When fluorine substituting for oxygen in amorphous InGaZnO₄ with a low density of 4.75 g/cm³ (parent site O, CN = 3: Ga (1.83 Å), Zn (2.00 Å), In (2.06 Å)) is calculated with r2SCAN (remark: a learned potential made the glass; not checked against measurements; one site in one model), the Fermi level, counted upwards from the conduction band minimum, at which the ion takes two electrons and parts into a neutral O vacancy and a distant ion (charge +1) is 0.34 eV.

We ran DD-PBE0 on F_O in amorphous In-Zn oxide (In:Zn = 1:1) (O site originally coordinated by Zn (1.95 Å) and two In (2.05 and 2.11 Å)) (remark: a learned potential made the glass; not checked against measurements; one site in one model; includes a lasting rearrangement of the glass) and found that its Fermi level, counted upwards from the conduction band minimum, at which the ion takes two electrons and parts into a neutral O vacancy and a distant ion (charge +1) is 0.50 eV.

When Cl_O in amorphous In-Zn oxide (In:Zn = 5:1) (3-fold O site, pre-defect bonds to In of 2.04/2.11/2.15 Å) is calculated with HISS (remark: a learned potential made the glass; not checked against measurements; one site in one model), the Fermi level, counted upwards from the conduction band minimum, at which the ion takes two electrons and parts into a neutral O vacancy and a distant ion (charge +1) is 0.66 eV.

We ran HSE06 (relaxed in HSE06) on chlorine incorporated in place of oxygen in an amorphous oxide of In, Ga and Zn in the atomic ratio 5:1:6 (O site originally coordinated by Ga (1.84 Å) and two In (2.06 and 2.16 Å)) (remark: a learned potential made the glass; not checked against measurements; one site in one model; a lower form exists) and found that its Fermi level, counted upwards from the conduction band minimum, at which the ion takes two electrons and parts into a neutral O vacancy and a distant ion (charge +1) is 0.04 eV.

We ran r2SCAN on F_O in a-Ga₂O₃ (3-fold O site, pre-defect bonds to Ga of 1.82/1.87/2.16 Å) (remark: a learned potential made the glass; not checked against measurements; one site in one model) and found that its Fermi level, counted upwards from the conduction band minimum, at which the ion takes two electrons and parts into a neutral O vacancy and a distant ion (charge +1) is 0.10 eV.

When Cl_O in amorphous In-Zn oxide (In:Zn = 1:2) (O site originally coordinated by two Zn at 1.95 and 2.03 Å and two In at 2.12 and 2.51 Å) is calculated with HSE06 (remark: a learned potential made the glass; not checked against measurements; one site in one model), the Fermi level, counted upwards from the conduction band minimum, at which the ion takes two electrons and parts into a neutral O vacancy and a distant ion (charge +1) is 0.83 eV.

When Cl_O in amorphous Ga-Zn oxide (Ga:Zn = 1:5) (on O site, pre-defect bond distances 1.84 Å to Ga and 1.96/2.06/2.15 Å to Zn) is calculated with HISS (remark: a learned potential made the glass; not checked against measurements; one site in one model), the Fermi level, counted upwards from the conduction band minimum, at which the ion takes two electrons and parts into a neutral O vacancy and a distant ion (charge +1) is -0.41 eV.

When F_O in amorphous In-Zn oxide (In:Zn = 2:1) (3-fold O site, pre-defect bonds to In of 2.05/2.11/2.13 Å) is calculated with HSE06 (relaxed in HSE06) (remark: a learned potential made the glass; not checked against measurements; one site in one model; includes a lasting rearrangement of the glass), the Fermi level, counted upwards from the conduction band minimum, at which the ion takes two electrons and parts into a neutral O vacancy and a distant ion (charge +1) is 0.75 eV.

When F on O's site in amorphous In-Ga oxide (In:Ga = 1:2) (mean over 3 sites with 1 In + 2 Ga around the replaced O) is calculated with HSE06 (remark: a learned potential made the glass; not checked against measurements), the Fermi level, counted upwards from the conduction band minimum, at which the ion takes two electrons and parts into a neutral O vacancy and a distant ion (charge +1) is 0.56 eV.

When chlorine incorporated in place of oxygen in an amorphous oxide of In, Ga and Zn in the atomic ratio 1:2:1 (O site, d(O–Zn) = 1.93, 1.94, 2.01 Å and d(O–Ga) = 2.02 Å in the defect-free cell) is calculated with HSE06 (relaxed in HSE06) (remark: a learned potential made the glass; not checked against measurements; one site in one model), the Fermi level, counted upwards from the conduction band minimum, at which the ion takes two electrons and parts into a neutral O vacancy and a distant ion (charge +1) is 0.95 eV.

We ran DD-PBE0 on chlorine incorporated in place of oxygen in an amorphous oxide of In, Ga and Zn in the atomic ratio 4:2:3 (site-averaged) (remark: a learned potential made the glass; not checked against measurements; some of the neutral vacancies are shallow in r2SCAN, and may ionise in a larger cell) and found that its Fermi level, counted upwards from the conduction band minimum, at which the ion takes two electrons and parts into a neutral O vacancy and a distant ion (charge +1) is 0.18 eV.

When F on O's site in amorphous In-Ga oxide (In:Ga = 1:1) (mean over sites) is calculated with HSE06 (remark: a learned potential made the glass; not checked against measurements; the sites that gave a value needn't be typical), the Fermi level, counted upwards from the conduction band minimum, at which the ion takes two electrons and parts into a neutral O vacancy and a distant ion (charge +1) is 0.59 eV.

We ran HSE06 (relaxed in HSE06) on F_O in amorphous In-Ga oxide (In:Ga = 1:5) (site-averaged) (remark: a learned potential made the glass; not checked against measurements) and found that its Fermi level, counted upwards from the conduction band minimum, at which the ion takes two electrons and parts into a neutral O vacancy and a distant ion (charge +1) is 0.36 eV.

When F on O's site in amorphous In-Ga-Zn oxide (In:Ga:Zn = 1:4:1) (at an O site originally bonded to Ga at 1.81 Å, Ga at 1.93 Å, Ga at 1.94 Å) is calculated with HSE06 (relaxed in HSE06) (remark: a learned potential made the glass; not checked against measurements; one site in one model), the Fermi level, counted upwards from the conduction band minimum, at which the ion takes two electrons and parts into a neutral O vacancy and a distant ion (charge +1) is 0.16 eV.

When fluorine incorporated in place of oxygen in an amorphous oxide of In, Ga and Zn in the atomic ratio 3:1:2 (site-averaged) is calculated with DD-PBE0 (remark: a learned potential made the glass; not checked against measurements; the sites that gave a value needn't be typical; some of the neutral vacancies are shallow in r2SCAN, and may ionise in a larger cell), the Fermi level, counted upwards from the conduction band minimum, at which the ion takes two electrons and parts into a neutral O vacancy and a distant ion (charge +1) is 0.26 eV.

When F_O in amorphous In-Ga oxide (In:Ga = 3:1) (O site originally coordinated by two Ga at 1.89 and 1.98 Å and two In at 2.15 and 2.45 Å) is calculated with HISS (remark: a learned potential made the glass; not checked against measurements; one site in one model; includes a lasting rearrangement of the glass), the Fermi level, counted upwards from the conduction band minimum, at which the ion takes two electrons and parts into a neutral O vacancy and a distant ion (charge +1) is 0.66 eV.